Cr2MoO9 (space group Cmmm) (at 5 GPa) was studied in optB88-vdW (remark: doubtful), where its density of states within about 0.4 eV of the Fermi energy equals 0.357 states/eV per atom.
NbSi2C3 (space group P3m1) was studied in rev-vdW-DF2 (remark: doubtful: the average over energy may be far from the value at the Fermi level itself, and can even change the other way), where its density of states within about 0.4 eV of the Fermi energy equals 0.303 states/eV per atom.